Q: What does WC give for ordered Na0.5Li0.5BC (Pmm2, #25) (remark: doubtful: it includes the strain energy of another functional's geometry)?
A: The enthalpy of mixing ΔH_mix from the P-6m2 end members NaBC and LiBC is 29.61 meV/atom.

Q: What does GAM give for ordered Na0.75Li0.25BC (P-6m2, #187) (remark: doubtful: the cell and its end members may not have kept one structure)?
A: The enthalpy of mixing ΔH_mix from the P-6m2 end members NaBC and LiBC is 24.20 meV/atom.